RPBE ΔSCF on r2SCAN+rVV10 geometries run on Ru(0001) slab with an ordered (2×2) overlayer of O adatoms in threefold hcp positions (¼ monolayer), C atom (bonded to 3 H and Hf, and to Ru of the surface) of intact adsorbed HfCp2Me2, adsorbate coverage of 0.99 per nm² (remark: its lab check passed, but had no case like this; at best metastable, as a reacted form is lower) finished: carbon 1s electron binding energy below the Fermi level after calibration against a single experimental peak = 284.04 eV
ωB97M-V without VV10//ωB97X-D3(BJ) run on gaseous GeMe2F2, name: difluorodimethylgermane finished: μ = 3.57 D
RPBE//rev-vdW-DF2 run on adsorbed-state dissociation Ti(CH3C(CH3)O)* → Ti* + CH3C(CH3)O* on TiN(100) terminated by both N and Ti finished: activation energy (E_a) relative to the adsorbed reactant state = 1.91 eV
HSE06 + Boltzmann transport with a constant relaxation time run on Y2Mo3Si4 [P21/c], relaxed using the r2SCAN functional, c the shortest axis and b the longest (remark: the same calculation in r2SCAN missed its lab check on Hall coefficients for a constant mean free path) finished: direction-averaged initial slope dρ_H/dB of the ordinary Hall resistivity at 295 K (negative if electron-like) = -26.3 ×10⁻¹⁰ m³/C
r2SCAN-D4//ωB97X-D3(BJ) run on gas-phase dissociative ionization e⁻ + SiMe2(NMe2)2 → SiMe(NMe2)2 + CH3⁺ + 2 e⁻ (remark: not checked against measurements) finished: 0 K thermochemical threshold energy = 13.73 eV
PBE0-D3(BJ)//ωB97X-D3(BJ) run on gaseous MoH2(HCOO)Cp (remark: a ground state's spin is unsure) finished: S–T gap (E_singlet − E_triplet) = -0.3 kJ/mol
r2SCAN run on 4H-silicon carbide, nearest-neighbor Sb_Si–Va_Si pair, lowest-energy state along the hop path (remark: a rival form or path lies close; not checked against measurements) finished: charge-state -2 relaxation volume, Fermi level pinned to the valence band edge = 12.0 Å3, Ω_rel for q = -2 with E_F at the conduction-band minimum = 11.3 Å3
detailed balance with unit sticking on rev-vdW-DF2 run on SiHF3 on Si-terminated tetragonal WSi2(112) (remark: this method missed its lab check on binding energies) finished: log10 of the rate constant for desorption in s⁻¹ at 200 °C = 13.2, log10 of the rate constant for desorption in s⁻¹ at 300 °C = 13.4, log10 of the rate constant for desorption in s⁻¹ at 400 °C = 13.5
r2SCAN+rVV10 run on bare (100) face of copper, reaction aniline → NHPh* + H* (by N-H scission), 1.01 nm² supercell (remark: this method missed its lab check on barriers) finished: surface reaction barrier starting from the adsorbed state = 1.20 eV, ΔE_TS (vs. separated reactants) = -0.23 eV
HSE06 run on trivalent carbon defect bonded to three silicon atoms near the interface of SiO2 on the polar faces of 4H-SiC, 0.8 Å into the 4H-SiC from interface 2, the C face, (000-1), of 4H-SiC against SiO2, total charge -1, reaction: C-H + H in a bond of the channel → bare C + H2 (remark: one path at one site in one model; the bonds that change differ from those named; an end point may not be fully relaxed; the reactants have a lower arrangement; this method missed its lab check) finished: energy of the initial state relative to the neutral dangling bond alone, H2 in the gas and an electron at the conduction edge of 4H-SiC = 0.96 eV
r2SCAN+rVV10//rev-vdW-DF2 run on adsorbed layer of hydrogen atoms on the Si termination of C49-TiSi2(021) (lattice constants a < c < b), surface cell area 1.36 nm² (remark: not checked against measurements) finished: adlayer formation energy per adsorbate at 18.4/nm², with gas-phase H2 as the reference state = -0.22 eV
PBEsol ΔSCF on r2SCAN+rVV10 geometries run on clean (010)-oriented NiSi surface (Pnma convention, b shorter than a and c), O atom (bonded to C, and to Si of the surface) of intact adsorbed acetone, adsorbate coverage of 0.89 per nm² (remark: not checked against measurements; the thin slab distorts; the surface is metastable, as it has a lower form) finished: core-level O 1s binding-energy shift (relative to O bonded to C in gaseous acetone, after adding the adsorbate-free surface's work function) = -2.08 eV
transition-state theory on HSE06-D3(BJ)//r2SCAN+rVV10 run on amorphous HfO2 film surface with an areal OH density of 6.7/nm², HfCl4 adsorbed on a full inhibitor layer of aniline (bound by aniline + OH* → C6H6N* + H2O; 4.2 per nm²), A = 1.19 nm², P = 10 Pa (remark: not checked against measurements; one patch of a glass that a learned potential made; with estimated vibrations) finished: log10 θ_eq of the intact molecule at 250 °C, neglecting reactions = -8.1
r2SCAN+rVV10//rev-vdW-DF2 run on surface-bound I2 on silicon-terminated NiSi2(111) (remark: the same calculation in rev-vdW-DF2 missed its lab check on binding energies) finished: ΔG_ads (harmonic approximation, 200 °C, 10 Pa) = 0.20 eV, ΔG_ads (harmonic approximation, 300 °C, 10 Pa) = 0.43 eV, ΔG_ads (harmonic approximation, 400 °C, 10 Pa) = 0.66 eV
HSE06 ΔSCF on r2SCAN+rVV10 geometries run on hydroxylated w-ZnO(0001) with a bridging OH coverage of 5.6 nm⁻², C atom (in C2H5O3Zn; bonded to 2 H, O and C) of the adsorbed product of the step O-ZnEt* + O3 → O-Zn(OOOEt)* (earlier: ZnEt2 binds at O-H and loses Et as C2H6), adsorbate coverage of 0.92 per nm² (remark: its lab check passed, but had no case like this; the slab has an unscreened polarization field; the slab's own field lowers the top's lines by roughly 0.2 eV against the substrate's; the product may have lower forms) finished: C 1s core-level binding energy (CLBE, from the surface's pre-adsorption vacuum level, aligned to one measured peak) = 289.85 eV
r2SCAN + transition-state theory with r2SCAN vibrations run on Al2Ca [Fd-3m], 0.2 atomic percent excess calcium (remark: this method missed its lab check on diffusion in compounds; a lower path may exist) finished: diffusion activation energy Q at 300 °C for net transport of entire formula units (not tracer diffusion) = 1.50 eV, base-10 logarithm of the diffusion coefficient for net transport of the compound as whole formula units, non-tracer, in cm²/s, at 100 °C = -24.8, base-10 logarithm of the diffusion coefficient for net transport of the compound as whole formula units, non-tracer, in cm²/s, at 300 °C = -17.7, base-10 logarithm of the diffusion coefficient for net transport of the compound as whole formula units, non-tracer, in cm²/s, at 400 °C = -15.7, frequency factor D_0 for net diffusion of complete formula units, not tracer diffusion = 3e-05 cm²/s, activation volume for net-transport (non-tracer) diffusion of whole formula units = 0.79 atomic volumes
harmonic transition-state theory on optB88-vdW//rev-vdW-DF2 run on decomposition of adsorbed CoH(PF2)(PF3) to adsorbed CoH(PF2) and adsorbed PF3 on Al/Co-terminated CoAl(110) (remark: the same calculation in rev-vdW-DF2 missed its lab check on barriers; an earlier saddle may be higher) finished: log10 k_f(200 °C) in s⁻¹ = 5.0, log10 k_f(300 °C) in s⁻¹ = 6.3, log10 k_f(400 °C) in s⁻¹ = 7.2, log10 of the reverse rate coefficient in s⁻¹ per surface site at 300 °C, for unit coverages of the reacting species = 6.0
LDA run on wurtzite Al0.67Sc0.33N doped with 8.33% Y on the cation sites, (0001) film, biaxial strain ε = -1%, one Al28Sc16Y4N48 quasirandom cell, no domain walls (remark: the same calculation in r2SCAN+rVV10 missed its lab check) finished: d33,f (clamped film, out-of-plane) = 12.96 pm/V
TASK run on H interstitial (H_i) near the interface, m-ZrO2(001) on a-SiO2, distance to interface 1 = 6.3 Å, in a-SiO2, CN(O) = 1 at q = +1, CN(Si) = 1 at q = -1 (remark: one site in one model; its depth differs with its charge; the same calculation in HSE06 missed its lab check) finished: U_eff = E(q+1) + E(q−1) − 2E(q) at q = 0 = -1.49 eV
r2SCAN run on amorphous Ga-Zn oxide (Ga:Zn = 2:1), O atom (bonded to 2 Ga and 1 Zn; 3.49 Å from the defect) at an O vacancy holding one H (charge -1; as H on metal; the missing O was bonded to 2 Ga and 1 Zn; nearest metals Ga at 1.4 Å, Zn at 1.5 Å, Ga at 2.1 Å, Zn at 3.1 Å and Ga at 3.3 Å) (remark: such values missed their lab check; a learned potential made the glass; metals trap two of the electrons, and in HSE06 such forms are almost never as stable as charge +1) finished: NQCC C_Q for ¹⁷O = 5.56 MHz, quadrupole asymmetry parameter η = 0.41
r2SCAN + a Boltzmann size-effect model run on CuS2 [Pnnm], averaged over orientations, single crystal with fully diffuse surfaces (remark: not checked against measurements; its bulk resistivity comes from a calculation that missed its lab check) finished: line resistivity at 295 K (5 nm CD, aspect ratio 1) = 47.8 μΩ cm, line resistivity at 295 K (10 nm CD, aspect ratio 1) = 34.6 μΩ cm, line resistivity at 295 K (20 nm CD, aspect ratio 1) = 28.2 μΩ cm, line resistivity at 295 K (50 nm CD, aspect ratio 1) = 24.6 μΩ cm
B2GP-PLYP-D3(BJ)//ωB97X-D3(BJ) run on the gas-phase dissociative ionization e⁻ + ZrCl2(NEtMe) → ZrCl2⁺ + NEtMe + 2 e⁻ (remark: not checked against measurements) finished: 0 K thermochemical threshold energy = 11.45 eV
RPBE run on LiPdIn2 [Fm-3m] (remark: not checked against measurements) finished: ballistic-limit conductance per cross-sectional area, current crossing the (001) plane = 0.621 ×10¹⁵ S/m², ballistic-limit conductance per cross-sectional area, current crossing the (110) plane = 0.638 ×10¹⁵ S/m², ballistic-limit conductance per cross-sectional area, current crossing the (111) plane = 0.659 ×10¹⁵ S/m², average Sharvin conductance per unit area over all plane orientations = 0.640 ×10¹⁵ S/m²
RPBE ΔSCF on r2SCAN+rVV10 geometries run on Mo(110), with half a layer of O in threefold hollows (2×1), C atom (in C5H7O2; bonded to 3 H and C; one of 2 alike) of reacted acetylacetone (enol) (split into C5H7O2 (on Mo) and H (on Mo)), coverage 0.89 per nm² (remark: not checked against measurements; other products may be lower) finished: core-level C 1s binding-energy shift (relative to C bonded to 3 H and C in gaseous Hacac, 1.49 Å from its heavy neighbour, after adding the adsorbate-free surface's work function) = -1.02 eV